DFT results

At the DFT-r2SCAN level, CaAg [Pm-3m] shows a states at the Fermi level of 0.78 per eV per atom.

According to DFT-r2SCAN, MnGeO [Cm] has a states at the Fermi level of 0.25 per eV per atom.